| Formula | Symmetry | System | Method | Remark | Seebeck coefficient at 300 K (doping 1e+18 per cm³) [μV/K] | Seebeck coefficient at 300 K (doping 1e+19 per cm³) [μV/K] | Seebeck coefficient at 300 K (doping 1e+20 per cm³) [μV/K] |
|---|---|---|---|---|---|---|---|
| orthorhombic Ca4BiNTe | Cmcm | n-type conduction | HSE06 + spin-orbit coupling | - | -358 | -172 | -51 |
| orthorhombic Sr3SiO | Pnma | n-type conduction | r2SCAN + spin-orbit coupling | The undoped crystal's own electrons and holes change the coefficient by 10 μV/K or more up to 10¹⁸ per cm³ at 600 K and up to 10¹⁹ at 900 K, and the second set's often at heavier doping and lower temperature too. Those values hang on the gap, and on giving electrons and holes the same relaxation time. r2SCAN usually makes a gap too narrow. HSE06 gives these bands a gap of 0.71 eV | -354 | -184 | -72 |